compound & method & remark & result \\
\hline
O interstitial in low-density amorphous InGaZnO4 (5.53 g/cm³) & HSE06 (relaxed in HSE06) & a learned potential made the glass; not checked against measurements; it may sooner change its charge at some sites; a lower hop is often missed & standard deviation over sites of the lowest single-hop barrier (charge -2, the spare oxide ion moves on) 0.35 eV \\
interstitial O in amorphous In-Ga-Zn oxide (In:Ga:Zn = 1:3:2) & HISS & a learned potential made the glass; not checked against measurements; it may sooner change its charge at some sites; a lower hop is often missed & standard deviation over sites of the lowest single-hop barrier (charge -2, the spare oxide ion moves on) 0.47 eV \\
an O vacancy holding one H in amorphous Ga-Sn oxide (Ga:Sn = 1:1) & DD-PBE0 & a learned potential made the glass; not checked against measurements & standard deviation over sites of the lowest single-hop barrier, charge +1, from H on metal to a hydroxyl 0.22 eV \\
one H atom captured in an O vacancy in a-InSiZnO_x (In:Si:Zn = 3:1:2) & DD-PBE0 & a learned potential made the glass; not checked against measurements & standard deviation over sites of the lowest single-hop barrier, charge +1, from H on metal to a hydroxyl 0.31 eV; σ(E_a,min) over sites for a single metal-to-metal H hop, q = +1 0.60 eV \\